Simulation summary

Compound, System, Functional, Remark, Quadrupole coupling C_Q of ⁶⁷Zn [MHz], Field-gradient asymmetry η
a-Ga-Zn-O (cation ratio Ga:Zn = 1:5), "Zn atom (bonded to 5 O; to 4 O without the defect; 3.72 Å from the defect) at an O vacancy (charge +2; the missing O was bonded to 4 Zn; nearest metals Zn at 1.6 Å, Zn at 1.9 Å, Zn at 2.2 Å, Zn at 2.5 Å and Zn at 3.1 Å)", r2SCAN, such values missed their lab check; a learned potential made the glass; includes a lasting rearrangement of the glass, -9.5, 0.50
a-Ga-Zn-O (cation ratio Ga:Zn = 1:2), "Zn atom (bonded to 4 O; 2.84 Å from the defect) at an O vacancy (charge 0; the missing O was bonded to 1 Ga and 3 Zn; nearest metals Zn at 1.4 Å, Ga at 1.7 Å, Zn at 2.5 Å, Zn at 2.7 Å and Zn at 2.8 Å)", r2SCAN, such values missed their lab check; a learned potential made the glass, -17.7, 0.24